{"compound": "β-AgGaO₂", "system": "(100) face", "method": "DFT-r2SCAN", "CO adsorption energy at a metal or metalloid cation site [eV]": -0.82}